Q: What does DFT (r2SCAN) give for Sc6Pt5Sn [P2/m, No. 10]?
A: The mean Bader charge (Sc) is 1.64 e, the mean Bader charge (Pt) is -1.82 e and the mean Bader charge (Sn) is -0.73 e.

Task: estimate the DFT (r2SCAN) result for LaPt5Si3 [Cmcm].
Answer: mean Bader charge (La) 1.77 e, mean Bader charge (Pt) -1.09 e and mean Bader charge (Si) 1.23 e

Q: What does r2SCAN+rVV10 give for Y4PdTe2Se [P2/m]?
A: The mean Bader charge (Y) is 1.70 e, the mean Bader charge (Pd) is -2.26 e, the mean Bader charge (Te) is -1.46 e and the mean Bader charge (Se) is -1.61 e.

Task: estimate the DFT (r2SCAN) result for Sr15Ca [P4/mmm, No. 123].
Answer: mean Bader charge (Sr) 0.09 e and mean Bader charge (Ca) -1.29 e

Q: What does DFT (r2SCAN) give for Ti3GaN [P4/mbm, No. 127]?
A: The mean Bader charge (Ti) is 1.23 e, the mean Bader charge (Ga) is -1.68 e and the mean Bader charge (N) is -2.00 e.

Q: What does DFT (r2SCAN) give for rock salt NbC?
A: The mean Bader charge (Nb) is 1.85 e and the mean Bader charge (C) is -1.85 e.

Q: What does r2SCAN+rVV10 give for V7Te12 [C2/m]?
A: The mean Bader charge (V) is 1.12 e and the mean Bader charge (Te) is -0.65 e.

Task: estimate the DFT (r2SCAN) result for CsCo2S2 [I4/mmm, No. 139].
Answer: mean Bader charge (Cs) 0.78 e, mean Bader charge (Co) 0.69 e and mean Bader charge (S) -1.08 e

Task: estimate the DFT (r2SCAN) result for Ba2AgAu2 [Immm, No. 71].
Answer: mean Bader charge (Ba) 1.24 e, mean Bader charge (Ag) -0.43 e and mean Bader charge (Au) -1.02 e

Q: What does DFT (r2SCAN) give for CsZn2HP2O8 [Cmce]?
A: The mean Bader charge (Cs) is 0.93 e, the mean Bader charge (Zn) is 1.41 e, the mean Bader charge (H) is 0.66 e, the mean Bader charge (P) is 3.87 e and the mean Bader charge (O) is -1.52 e.

Task: estimate the DFT (r2SCAN) result for LaScSe2 [R3m, No. 160].
Answer: mean Bader charge (La) 1.26 e, mean Bader charge (Sc) 1.64 e and mean Bader charge (Se) -1.45 e

Task: estimate the DFT (r2SCAN) result for SrPd9Pt3 [C2/m, No. 12].
Answer: mean Bader charge (Sr) 1.46 e, mean Bader charge (Pd) -0.05 e and mean Bader charge (Pt) -0.32 e